TaNbC (P2/m), O dopant on a C site (O_C) (next to 4 Nb and 2 Ta), 1 in 8 | PBEsol | unit cell dimension a 4.908 Å | b 3.104 Å | c 5.383 Å | average nearest-neighbor distance at the 6-coordinate dopant site 2.206 Å | change in average atomic volume -0.348 %
C40 VSi2 (0001), 8.5 Å film | LDA | net magnetic moment μ 0.1 μB/atom